r2SCAN on r2SCAN+rVV10 geometries run on α-SiO₂(0001) (quartz) with 9.7 geminal Si–OH groups per nm², surface O atom (bonded to H and Si, and to In of the adsorbate; donating an H bond to O; 0.2 Å below the adsorbate-free surface's top heavy atom) beside the adsorbed product of the step O-H* + InMe3 → O-InMe2* + CH4, coverage 0.70 per nm² (remark: the product may have lower forms) finished: O Bader charge (ground state) = -1.51 e, QTAIM charge of O in the presence of the core hole, including the hole's charge = -0.89 e
r2SCAN run on baddeleyite-type hafnia, Cu-Mg pair (Cuᵢ–Mg_{Hf}), charge +1 finished: QTAIM charge of a single O atom 1.5 Å away from the defect centre = -1.19 e, QTAIM charge of a single O atom 1.6 Å away from the defect centre = -1.16 e, QTAIM charge of a single O atom 2.0 Å away from the defect centre = -1.38 e, QTAIM charge of a single O atom 2.6 Å away from the defect centre = -1.34 e, QTAIM charge of a single O atom 2.7 Å away from the defect centre = -1.32 e, mean QTAIM charge q(O) of 2 atoms 2.8 Å from the centre of the defect = -1.19 e
r2SCAN on r2SCAN+rVV10 geometries run on hydroxylated monoclinic ZrO2(001), with 7.5 bridging OH per nm², surface O atom (bonded to 2 Zr, and to Hf of the adsorbate; 0.7 Å below the adsorbate-free surface's top heavy atom) beside the adsorbed product of the step O-Hf(NEtMe)3* + H2O → O-Hf(NEtMe)2(OH)* + HNEtMe (earlier: Hf(NEtMe)4 binds at O-H and loses NEtMe as HNEtMe), coverage 0.93 per nm² (remark: the product may have lower forms) finished: O Bader charge (ground state) = -1.32 e, QTAIM charge of O in the presence of the core hole, including the hole's charge = -0.81 e
r2SCAN on r2SCAN+rVV10 geometries run on hydroxylated hexagonal La2O3(0001), with 10.0 OH per nm², surface O atom (bonded to H and 2 La; accepting an H bond from N; 0.1 Å above the adsorbate-free surface's top heavy atom) beside intact adsorbed aniline, coverage 0.83 per nm² (remark: one of several forms of this termination; the surface is metastable, as it has a lower form; a bond of the surface opens) finished: O Bader charge (ground state) = -1.32 e
r2SCAN run on TiN(111)/orthorhombic Hf₀.₅Zr₀.₅O₂/TiN(111) stack with 5.6 additional O atoms per nm², O atom (bonded to 1 Hf at 2.10 Å, 2 Zr at 2.14 to 2.22 Å and 1 Y at 2.26 Å; bonded to the added Y; 3.6 Å into the orthorhombic Hf0.5Zr0.5O2 from the electrode's outer plane that the polarization points towards) at Y on Hf's site (2.9 Å into the orthorhombic Hf0.5Zr0.5O2 from the electrode's outer plane that the polarization points towards) in a stack (remark: one small model of the interface; the oxide has a head-to-head domain wall) finished: O Bader charge (ground state) = -1.39 e, occupancy gain of the atom carrying the core hole (states within about ±1 eV of E_F) = 0.00
r2SCAN run on TiN(001)/a-SiO₂/TiN(001) MIM structure with 1.7 added oxygen atoms per nm², O atom (bonded to 2 Si at 1.62 to 1.65 Å with an angle of 127°; 2.8 Å from the defect's centre; 4.3 Å into the amorphous SiO2 from the electrode's outer plane) at N on O's site (1.9 Å into the amorphous SiO2 from the electrode's outer plane) in a stack (remark: one small model of the interface) finished: O Bader charge (ground state) = -1.67 e, occupancy gain of the atom carrying the core hole (states within about ±1 eV of E_F) = 0.00
r2SCAN run on HfSiO₄ (hafnium orthosilicate) [I4₁/amd], Y-Si pair (Y_{Hf}–Si_{Hf}), charge -1, atom: O with 2 Si at 1.63 to 1.72 Å and 1 Y at 2.25 Å, 1.7 Å from the defect finished: net Bader charge on O in the ground state = -1.60 e, change in O Bader charge relative to the perfect crystal = -0.12 e
r2SCAN run on HfZrO₄ (HZO) [Pc], Ta-C pair (Ta_{Hf}–C_{O}), polar orthorhombic phase, Hf and Zr in alternate (001) planes, charge -3, on the O site with 2 Hf at 2.13 to 2.25 Å and 2 Zr at 2.13 to 2.26 Å, atom: O with 1 Hf at 2.05 Å, 1 Ta at 2.13 Å, 2 Zr at 2.18 to 2.44 Å and 3 O at 2.46 to 2.56 Å, 2.1 Å from the defect finished: net Bader charge on O in the ground state = -1.33 e, change in O Bader charge relative to the perfect crystal = -0.01 e
r2SCAN run on rhombohedral perovskite LAO, Zn-for-Al substitution (Zn_{Al}), charge -1 finished: mean QTAIM charge q(O) of 6 atoms 2.0 Å from the centre of the defect = -1.47 e, mean QTAIM charge q(La) of 2 atoms 3.2 Å from the centre of the defect = 2.15 e, mean QTAIM charge q(La) of 6 atoms 3.3 Å from the centre of the defect = 2.15 e, mean QTAIM charge q(Al) of 2 atoms 3.8 Å from the centre of the defect = 2.52 e
r2SCAN on r2SCAN+rVV10 geometries run on chlorinated rutile TiO2(110), with 2.6 terminal Cl and 2.6 bridging Cl per nm², O atom (bonded to C, and to Ti of the surface) of intact adsorbed HCOOH, coverage 0.87 per nm² finished: O Bader charge (ground state) = -1.24 e, QTAIM charge of O in the presence of the core hole, including the hole's charge = -0.73 e, increase in the adsorbate's Bader electron population with the core hole (an overestimate of the charge transfer) = 0.23
r2SCAN on r2SCAN+rVV10 geometries run on clean wz-ZnO(101̄0) surface, surface O atom (bonded to 2 Zn, and to Si of the adsorbate; level with the adsorbate-free surface's top heavy atom) beside reacted Si2H6 (split into H4Si2 (on O and Zn) and 2 × H (on Zn)), coverage 0.75 per nm² (remark: other products may be lower) finished: O Bader charge (ground state) = -1.49 e, QTAIM charge of O in the presence of the core hole, including the hole's charge = -0.91 e
r2SCAN run on an extra O atom in amorphous Ta36Si14N50, in one cell, at the most stable site, with nearby atoms Si 1.66, Ta 2.09, Ta 2.40 Å away (remark: a most stable site has a host atom moved to another place, and a lower one may have been missed; a learned potential made the glass) finished: QTAIM charge on O = -1.48 e, estimated partial volume per O atom = 12.7 Å³, largest displacement magnitude among host atoms (on N) = 2.62 Å
r2SCAN on r2SCAN+rVV10 geometries run on hydroxylated α-Al2O3(1-102), with 4.1 terminal OH and 4.1 bridging OH per nm², surface O atom (bonded to 3 Al, and to Hf of the adsorbate; 1.3 Å below the adsorbate-free surface's top heavy atom) beside intact adsorbed HfCl4, coverage 0.82 per nm² (remark: a bond of the surface opens) finished: O Bader charge (ground state) = -1.58 e, QTAIM charge of O in the presence of the core hole, including the hole's charge = -0.93 e
r2SCAN run on rutile germania [P4₂/mnm], H-Ga pair (Hᵢ–Ga_{Ge}), charge 0 finished: mean QTAIM charge q(O) of 2 atoms 2.7 Å from the centre of the defect = -1.29 e, mean QTAIM charge q(Ge) of 2 atoms 2.8 Å from the centre of the defect = 2.57 e, QTAIM charge of a single O atom 2.9 Å away from the defect centre = -1.30 e, QTAIM charge of a single O atom 3.0 Å away from the defect centre = -1.30 e, QTAIM charge of a single O atom 3.4 Å away from the defect centre = -1.29 e, QTAIM charge of a single Ge atom 3.7 Å away from the defect centre = 2.59 e
r2SCAN run on TaN(001)/a-Al₂O₃/TaN(001) MIM structure with 4.8 added oxygen atoms per nm², O atom (bonded to 3 Al at 1.80 to 1.82 Å; 5.2 Å from the defect's centre; 3.8 Å into the amorphous Al2O3 from the electrode's outer plane) at an O vacancy (2.0 Å into the amorphous Al2O3 from the electrode's outer plane) in a stack (remark: one small model of the interface; the stack has a lower, rebuilt form; includes a wider rearrangement of the stack) finished: O Bader charge (ground state) = -1.73 e, occupancy gain of the atom carrying the core hole (states within about ±1 eV of E_F) = 0.00
r2SCAN on r2SCAN+rVV10 geometries run on Ru(0001)-p(2×2)-O (θ = 1/4, hcp sites), surface O atom (bonded to 2 Ru, and to Ti of the adsorbate; 0.4 Å above the adsorbate-free surface's top heavy atom) beside intact adsorbed TiF4, coverage 0.99 per nm² (remark: a bond of the surface opens) finished: O Bader charge (ground state) = -1.02 e, QTAIM charge of O in the presence of the core hole, including the hole's charge = -0.71 e
r2SCAN on r2SCAN+rVV10 geometries run on Si(100)-(2×1) with one OH and one H coadsorbed on each dimer in a non-alternating arrangement along the row, O atom (bonded to C and Ti; one of 4 alike) of intact adsorbed Ti(OMe)4, coverage 0.85 per nm² (remark: the surface is metastable, as it has a lower form; at best metastable, as a reacted form is lower) finished: O Bader charge (ground state) = -1.15 e, QTAIM charge of O in the presence of the core hole, including the hole's charge = -0.69 e, increase in the adsorbate's Bader electron population with the core hole (an overestimate of the charge transfer) = 0.08, highest minus lowest initial-state O 1s core-level shift (CLS) among like atoms = 0.32 eV
r2SCAN on r2SCAN+rVV10 geometries run on Mo(110)-(2×1)-O (θ = 1/2, 3-fold hollow sites), surface O atom (bonded to H and 2 Mo; donating an H bond to O; 0.5 Å above the adsorbate-free surface's top heavy atom) beside reacted 2,2,6,6-tetramethyl-3,5-heptanedione (enol) (split into C11H19O2 (on Mo) and H (on O)), coverage 0.55 per nm² (remark: other products may be lower) finished: O Bader charge (ground state) = -1.23 e, QTAIM charge of O in the presence of the core hole, including the hole's charge = -0.84 e
r2SCAN on r2SCAN+rVV10 geometries run on hydroxylated β-Ga₂O₃(010) surface with 5.8 terminal and 5.8 bridging OH groups per nm², O atom (in C4H10GaO3; bonded to C and O) of the adsorbed product of the step O-GaEt2* + O3 → O-GaEt(CH2CH2-OOOH)* (earlier: GaEt3 binds at O-H and loses Et as C2H6), coverage 0.73 per nm² (remark: the product may have lower forms; less sure, as electrons probably drifted into a level that the hole pulls down) finished: QTAIM charge of O in the presence of the core hole, including the hole's charge = -0.37 e, increase in the adsorbate's Bader electron population with the core hole (an overestimate of the charge transfer) = 0.16
r2SCAN run on bixbyite yttria, vacancy-Al pair (V_{O}–Al_{Y}), charge 0, on the Y site with 6 O at 2.25 to 2.33 Å finished: QTAIM charge of a single O atom 2.4 Å away from the defect centre = -1.59 e, QTAIM charge of a single O atom 2.6 Å away from the defect centre = -1.58 e, mean QTAIM charge q(O) of 2 atoms 2.7 Å from the centre of the defect = -1.44 e, QTAIM charge of a single O atom 2.8 Å away from the defect centre = -1.58 e, mean QTAIM charge q(Y) of 2 atoms 2.9 Å from the centre of the defect = 2.09 e, QTAIM charge of a single Y atom 3.1 Å away from the defect centre = 2.05 e
r2SCAN on r2SCAN+rVV10 geometries run on amorphous Si2N2O with 1.7 NH2, 3.4 OH and 3.4 NH per nm², O atom (in CH3O3S, which has no bond to the surface; bonded to S; accepting an H bond from N, accepting an H bond from O; one of 3 alike) of reacted MeSO3H (split into CH3O3S (with no bond to the surface) and H (on N)), coverage 0.85 per nm² (remark: one small patch, and a learned potential made the glass; the surface is metastable, as it has a lower form; other products may be lower) finished: O Bader charge (ground state) = -1.38 e, QTAIM charge of O in the presence of the core hole, including the hole's charge = -0.77 e, increase in the adsorbate's Bader electron population with the core hole (an overestimate of the charge transfer) = 0.11, highest minus lowest initial-state O 1s core-level shift (CLS) among like atoms = 0.28 eV
r2SCAN on r2SCAN+rVV10 geometries run on clean (111) surface of copper, O atom (bonded to C and Si, and to Cu of the surface) of intact adsorbed SiPh(OMe)3, coverage 0.67 per nm² finished: O Bader charge (ground state) = -1.40 e, QTAIM charge of O in the presence of the core hole, including the hole's charge = -0.82 e, increase in the adsorbate's Bader electron population with the core hole (an overestimate of the charge transfer) = 0.41